First-principles data

r2SCAN meta-GGA gives a B interstitial defect in L12 YPt₃ in Pm3̄m a binding energy of one added B atom of 1.85 eV, a volume that one added B atom takes up of 9.0 Å³ and a change of the cell's net moment with one B atom added of 0.00 μB.

r2SCAN meta-GGA gives interstitial B in Pd12AuSb3 in P4/mmm a binding energy of one added B atom of 0.46 eV, a volume that one added B atom takes up of 10.6 Å³ and a change of the cell's net moment with one B atom added of 0.00 μB.

r2SCAN meta-GGA predicts that interstitial B in Hf4Rh3Pt9 in Pm-3m has a binding energy of one added B atom of 1.89 eV, a volume that one added B atom takes up of 7.8 Å³ and a change of the cell's net moment with one B atom added of 0.00 μB.

r2SCAN meta-GGA predicts that a B interstitial defect in G-phase V₆Ni₁₆Si₇ (remark: in a cell of 29 atoms) has a binding energy of one added B atom of 1.36 eV and a volume that one added B atom takes up of 0.4 Å³.

r2SCAN meta-GGA predicts that interstitial B in Ir2Pt3 in R-3m has a binding energy of one added B atom of -0.01 eV, a volume that one added B atom takes up of 9.4 Å³ and a change of the cell's net moment with one B atom added of 0.00 μB.